Crystal	Symmetry	Case	Theory	Remark	Result
amorphous 1:3:6 indium-gallium-zinc oxide	-	Ga atom (bonded to 4 O; 2.66 Å from the defect) at an O vacancy (charge 0; the missing O was bonded to 2 Ga and 2 Zn; nearest metals Ga at 1.5 Å, Zn at 1.6 Å, Zn at 2.3 Å, Ga at 2.7 Å and Ga at 3.5 Å)	HSE06 on r²SCAN geometries	such values missed their lab check; a learned potential made the glass	C_Q(⁷¹Ga) -34.4 MHz
reaction Ir(cod)(Cp)* + O* → Ir(Cp)* + cyclo[CH(O)CH2CH2CHCHCH2CH2CH]* on Ir(100)	-	cod: 1,5-cyclooctadiene	r²SCAN+rVV10//rev-vdW-DF2	the same calculation in rev-vdW-DF2 missed its lab check; the path may rise further; only an estimate, as no saddle converged	E_act vs. separately adsorbed reactants 2.14 eV
m-ZrO2 (001) slab in vacuum (P21/c, 6 cation layers)	-	2×1 cell, bare, 1 La_Zr + 1 H_i per 54 Å² cell, dopants in the second cation layer	LDA on r²SCAN+rVV10 geometries	not checked against measurements	E_sol (from H2O and hexagonal La2O3, releasing m-ZrO2) -1.056 eV per La; change in vacuum-level offset upon doping (face nearer the dopants minus far face) -0.29 eV
Ge(110), with one H on each top Ge atom	-	etch step (*Ge)(*GeH)2Ge• + NF3(g) → (*Ge)(*GeH)2GeF + NF2(g) (the dangling bond taking F from NF3), 1.36 nm² cell	transition-state theory on HSE06-D3(BJ)//r²SCAN+rVV10 with a ωB97M-V cluster correction	r2SCAN+rVV10 missed its lab check on barriers; semilocal DFT tends to lower or remove radicals' barriers	log10 of the forward rate per vacant site (s⁻¹) from the gas at a reactant partial pressure of 1 Torr and 25 °C -1.8; log10 of the forward rate per vacant site (s⁻¹) from the gas at a reactant partial pressure of 1 Torr and 250 °C 0.3; log10 of the forward rate per vacant site (s⁻¹) from the gas at a reactant partial pressure of 1 Torr and 600 °C 1.6; log10 k (k in s⁻¹, reaction from the adsorbed state, 25 °C) 7.0
CH3 on Al/Ni-terminated NiAl(110) with 3.2 preadsorbed CH2CHCH2 per nm²	-	surface cell area 0.94 nm²	rev-vdW-DF2	this method missed its lab check on clean surfaces	surface binding energy of the adsorbate, E_b (negative if bound) -1.68 eV; change in adsorption energy relative to the clean surface (positive = weaker binding) 0.00 eV
decomposition of surface-bound MoOCl3 to surface-bound MoOCl2 and Cl on Mo(110) with 3.6 coadsorbed C2H5 per nm²	-	surface cell area 1.12 nm²	rev-vdW-DF2	the layer rearranges into a higher form than its reference, and a lower one may exist; further bonds break past the saddle	stretched Mo-Cl bond length in the TS geometry (bond breaking) 2.91 angstrom; modulus of the imaginary harmonic frequency of the transition structure on a rigid slab 54 cm^-1; Q_ads^TS (Bader, net) -1.90 e; ZPE correction to the forward barrier -0.01 eV
OH-terminated α-Al2O3(0001) with terminal and bridging OH densities of 5.1 and 5.1 nm⁻², respectively	-	O atom (bonded to H and C, and to Al of the surface; donating an H bond to O) of intact adsorbed MeOH, surface coverage 0.73 nm⁻²	HSE06 ΔSCF on r²SCAN+rVV10 geometries	not checked against measurements; a bond of the surface opens	O 1s core-level shift relative to O bonded to H and C in gas-phase methanol 1.08 eV
amorphous oxide of In and Ga in the atomic ratio 1:1	-	O atom (bonded to 1 In and 2 Ga; 2.40 Å from the defect) at an O vacancy (charge +2; the missing O was bonded to 1 In and 2 Ga; nearest metals Ga at 1.7 Å, Ga at 1.8 Å, In at 2.1 Å, Ga at 2.9 Å and Ga at 3.2 Å)	r2SCAN meta-GGA	not checked against measurements; a learned potential made the glass; includes a lasting rearrangement of the glass; without the cell's charged background, about 0.2 eV higher per unit of positive charge; with the core hole its sign may differ	initial-state O 1s core-level binding energy shift relative to the O average in the defect-free film -0.24 eV; initial-state contribution to the O 1s binding energy shift, referenced to the same atom with no defect present 0.10 eV
CH2CH2OH coadsorbed with EtCp on Rh(111) (EtCp preadsorbed at 1.9 nm⁻²)	-	surface cell area 1.57 nm²	rev-vdW-DF2	this method missed its lab check on clean surfaces	E_form (ref. CH4(g), H2O(g), H2(g)) 1.58 eV
rhombohedral barium titanate	R3m, No. 160	Pd incorporated on the Ti sublattice (Pd_Ti)	r²SCAN with HSE06 band edges	a further charge may be stable	maximum stable charge state 1 e
PH3 on fluorinated r-GeO2(110) with terminal and bridging F densities of 5.6 and 5.6 nm⁻²	-	molecularly adsorbed at 0.93 per nm²	ωB97M-V//r²SCAN+rVV10	not checked against measurements; depends on the slab's thickness	adsorption energy, negative when adsorption is favourable -0.23 eV
NiSi2	Fm-3m	interstitial O, most stable site, O next to 2 Si and 1 Ni	r2SCAN meta-GGA	-	net Bader charge of oxygen -1.62 e; O Bader volume 10.8 Å³
α-cristobalite SiO2(101) with 4.9 single silanols per nm²	-	band of the C-C stretch of CH3 bonded to C (mixed with the rock of CH3 bonded to C; the higher in wavenumber of 2 such; 2 modes per cell) at the reacting site after the step O-SiMe3* + [AlMe2(OiPr)]2 → O-Al2Me3(OiPr)2* + SiMe4 (earlier: SiMe3(NMe2) binds at O-H and loses NMe2 as HNMe2), 1.6 nm² cell	r²SCAN+rVV10	the product may have lower forms	mean bond distance of the stretching bonds 1.514 angstrom; bond-parallel Cartesian force constant k_∥ between the two bonded atoms 19.0 eV/Å²; relative contribution of the named vibration to the band 54 %
β-gallium oxide	C2/m, No. 12	Mg-Fe pair (Mg_Ga–Fe_Ga), charge -1, spin 5/2, on the Ga site with 6 O at a mean 2.00 Å and the Ga site with 6 O at a mean 2.00 Å, about C1 symmetry, nucleus: O with 2 Ga at 1.84 to 1.97 Å, 1 Fe at 2.07 Å and 1 Mg at 2.14 Å, 2.07 Å from the atom with the most spin	DD-PBE0 on HSE06 geometries	the sign means little, as η is near 1	oxygen-17 quadrupole coupling constant (QCC) -3.41 MHz
hydroxylated anatase-phase TiO2 (001), terminal OH site density 4.7 per nm²	-	reaction O-Ti(OEt)3* + H2O → O-Ti(OH)(OEt)2* + EtOH (co-reactant's ligand exchange; following O-H* + Ti(OEt)4 → O-Ti(OEt)3* + EtOH; the grafted Ti is bonded to one O and one OH of the surface), 1.28 nm² surface cell	transition-state theory on rev-vdW-DF2//r²SCAN+rVV10	r2SCAN+rVV10 missed its lab check on barriers; the products lie above the transition state	log10 of the rate in s⁻¹ per unoccupied site for gas-phase reactant at 1 Torr crossing the barrier at 100 °C 0.2; log10 of the rate in s⁻¹ per unoccupied site for gas-phase reactant at 1 Torr crossing the barrier at 200 °C 0.5; log10 of the rate in s⁻¹ per unoccupied site for gas-phase reactant at 1 Torr crossing the barrier at 300 °C 0.7; log10 of the rate in s⁻¹ per unoccupied site for gas-phase reactant at 1 Torr crossing the barrier at 400 °C 0.8; log10 of the surface reaction rate constant in s⁻¹, starting from the adsorbed state, at 100 °C 6.6; log10 of the surface reaction rate constant in s⁻¹, starting from the adsorbed state, at 200 °C 8.0
SiO2/4H-SiC(1-100) interface	-	O vacancy (charge 0; 0.3 Å into the amorphous SiO2 from the interface; nearest its centre are Si at 1.4 Å, Si at 1.5 Å and O at 2.5 Å) in a stack	PBEsol on HSE06 geometries	atoms' shifts narrowly missed their lab check; one small model of the interface	change in initial-state Si 2p binding energy caused by the defect at one atom 1.4 Å from its centre -0.07 eV; change in initial-state Si 2p binding energy caused by the defect at one atom 1.5 Å from its centre -0.12 eV; change in initial-state O 1s binding energy caused by the defect at one atom 2.5 Å from its centre 0.07 eV; change in initial-state O 1s binding energy caused by the defect at one atom 2.6 Å from its centre 0.02 eV; change in initial-state C 1s binding energy caused by the defect at one atom 2.8 Å from its centre 0.07 eV; defect-induced C 1s XPS binding energy shift in the initial-state approximation for an atom located 2.9 Å from the center of the defect, ranked 3rd of the 3 types there in descending order of value -0.10 eV